When Rb2CrTiS4 (space group Fddd, orthorhombic) is calculated with r2SCAN+rVV10, the average partial charge on rubidium by Bader partitioning is 0.84 e, the average partial charge on chromium by Bader partitioning is 1.17 e, the average partial charge on titanium by Bader partitioning is 1.73 e and the average partial charge on sulfur by Bader partitioning is -1.14 e.
When Ni2Pd2Zn3 (space group R-3m, rhombohedral) is calculated with DFT-r2SCAN, the average partial charge on nickel by Bader partitioning is -0.08 e, the average partial charge on palladium by Bader partitioning is -0.49 e and the average partial charge on zinc by Bader partitioning is 0.38 e.
When V2NiPt5 (space group Pbam, orthorhombic) is calculated with DFT-r2SCAN, the average partial charge on vanadium by Bader partitioning is 1.37 e, the average partial charge on nickel by Bader partitioning is 0.19 e and the average partial charge on platinum by Bader partitioning is -0.59 e.
When Na3EuTi2Nb2O12 (space group P1) is calculated with DFT-r2SCAN, the average partial charge on sodium by Bader partitioning is 0.89 e, the average partial charge on europium by Bader partitioning is 2.09 e, the average partial charge on titanium by Bader partitioning is 2.35 e, the average partial charge on niobium by Bader partitioning is 2.85 e and the average partial charge on oxygen by Bader partitioning is -1.26 e.
We ran r2SCAN+rVV10 on C14H19BO4 (space group P2_1, monoclinic) and found that its average partial charge on carbon by Bader partitioning is 0.14 e, its average partial charge on hydrogen by Bader partitioning is 0.04 e, its average partial charge on boron by Bader partitioning is 2.28 e and its average partial charge on oxygen by Bader partitioning is -1.27 e.
We ran DFT-r2SCAN on ScNiGa4 (space group Cmcm, orthorhombic) and found that its average partial charge on scandium by Bader partitioning is 1.53 e, its average partial charge on nickel by Bader partitioning is -0.81 e and its average partial charge on gallium by Bader partitioning is -0.18 e.
When La3IrGa3 (space group C2/m, monoclinic) is calculated with DFT-r2SCAN, the average partial charge on lanthanum by Bader partitioning is 1.32 e, the average partial charge on iridium by Bader partitioning is -1.67 e and the average partial charge on gallium by Bader partitioning is -0.76 e.
When MoPt6Cu (space group P4/mmm, tetragonal) is calculated with DFT-r2SCAN, the average partial charge on molybdenum by Bader partitioning is 1.33 e, the average partial charge on platinum by Bader partitioning is -0.29 e and the average partial charge on copper by Bader partitioning is 0.44 e.
When CaLaNiAu (space group Amm2) is calculated with DFT-r2SCAN, the average partial charge on calcium by Bader partitioning is 1.35 e, the average partial charge on lanthanum by Bader partitioning is 1.28 e, the average partial charge on nickel by Bader partitioning is -1.09 e and the average partial charge on gold by Bader partitioning is -1.54 e.
We ran DFT-r2SCAN on HfAuGe2 (space group P4/nmm, tetragonal) and found that its average partial charge on hafnium by Bader partitioning is 1.59 e, its average partial charge on gold by Bader partitioning is -0.52 e and its average partial charge on germanium by Bader partitioning is -0.54 e.
When Pt13Zn3 (space group Amm2, orthorhombic) is calculated with DFT-r2SCAN, the average partial charge on platinum by Bader partitioning is -0.18 e and the average partial charge on zinc by Bader partitioning is 0.77 e.
When Ba2CaIr4Ge4 (space group Cmcm) is calculated with DFT-r2SCAN, the average partial charge on barium by Bader partitioning is 1.25 e, the average partial charge on calcium by Bader partitioning is 1.37 e, the average partial charge on iridium by Bader partitioning is -1.07 e and the average partial charge on germanium by Bader partitioning is 0.10 e.
When RaTi(AsO4)2 (space group C2/m, monoclinic) is calculated with DFT-r2SCAN, the average partial charge on radium by Bader partitioning is 1.74 e, the average partial charge on titanium by Bader partitioning is 2.44 e, the average partial charge on arsenic by Bader partitioning is 2.86 e and the average partial charge on oxygen by Bader partitioning is -1.24 e.
We ran DFT-r2SCAN on TaAlGe (space group F222, orthorhombic) and found that its average partial charge on tantalum by Bader partitioning is 0.21 e, its average partial charge on aluminum by Bader partitioning is 0.83 e and its average partial charge on germanium by Bader partitioning is -1.03 e.
When Sr2LaFe3O9 (space group P-3m1, trigonal) is calculated with r2SCAN+U, the average partial charge on strontium by Bader partitioning is 1.63 e, the average partial charge on lanthanum by Bader partitioning is 2.19 e, the average partial charge on iron by Bader partitioning is 1.94 e and the average partial charge on oxygen by Bader partitioning is -1.25 e.
When RbNpCl2F6 (space group Immm, orthorhombic) is calculated with r2SCAN+rVV10, the average partial charge on rubidium by Bader partitioning is 0.93 e, the average partial charge on neptunium by Bader partitioning is 3.02 e, the average partial charge on chlorine by Bader partitioning is 0.02 e and the average partial charge on fluorine by Bader partitioning is -0.66 e.